| Crystal | Symmetry | Theory | Remark | Energy of mixing ΔE_mix (reference states: Ag2GeS3 and Na2GeS3, both in space group Cmc21) [meV/atom] |
|---|---|---|---|---|
| triclinic Ag3NaGe2S6 | P1 | AM05 | doubtful: it includes the strain energy of another functional's geometry | 6.157 |